Calculated properties

S substituting for Sc at the Σ11 (113)[1-10] symmetric tilt grain boundary in L12 Al3Sc, segregant areal density 0.9 nm^-2 | r2SCAN meta-GGA | shortest sulfur-aluminum distance: 2.32 angstrom | shortest sulfur-scandium distance: 2.44 angstrom | q_Bader(S solute): -1.81 e | change in grain boundary normal expansion with respect to the clean boundary: 0.00 angstrom